Calculated properties

GGA-PBEsol predicts that GaMoPt [Cmmm, No. 65] (-1% uniaxial strain along [100]) has a N(E) within ~0.2 eV of EF of 0.575 states/eV per atom, a strain energy per atom of 0.263 meV atom⁻¹ and a longitudinal stress in uniaxial tension (+) or compression (−) of -0.693 GPa.